First-principles data

crystal, symmetry, system, functional, remark, total magnetic moment per cell [μB], highest spin magnetic moment among all atomic sites [μB]
Na₃BN₂, P2₁/c, "neutral B vacancy (V(B)), calculated in a cell of 24 atoms", LDA, "doubtful: the moment doesn't fit the electron count, so bands are partly filled on this k-mesh", 1.164, 0.757
MgZnSSe, P3m1, "Cl dopant on a S site (Cl(S)) (next to 4 Zn), on 1 of 12 sublattice sites", r2SCAN, "doubtful: the moment doesn't fit the electron count, so bands are partly filled on this k-mesh", 0.556, 0.020
ordered MoS₁.₅Te₀.₅, P3m1, "Sb dopant on a Te site (Sb(Te)), on 1 of 4 sublattice sites", PBE0, doubtful, 0.499, 0.060
titanium(IV) oxide, P6₂22, "Al dopant on a Ti site (Al(Ti)), on 1 of 9 sublattice sites", PBEsol+U, -, 1, 0.162
InGaSSe, P6̄m2, "N dopant on a S site (N(S)), on 1 of 8 sublattice sites", PBE+D3(BJ), "doubtful: the moment doesn't fit the electron count, so bands are partly filled on this k-mesh", 0.557, 0.093
Ge₂N₂O, Cmc2₁, "neutral N vacancy (V(N)), calculated in a cell of 30 atoms", PBEsol, -, 1, 0.108
YSc2AlN4, R3m, "neutral Al vacancy, 32-atom cell", LDA, doubtful, 0.263, 0.040
half-Heusler niobium iron antimonide, -, "neutral Fe vacancy (V(Fe)), calculated in a cell of 24 atoms", RPBE+U, "doubtful: the moment doesn't fit the electron count, so bands are partly filled on this k-mesh", 4.481, 1.992